1. La3GaSe6 (space group Cmc2_1, no. 36): r²SCAN+rVV10 atomic volume 29.2 Å³ per atom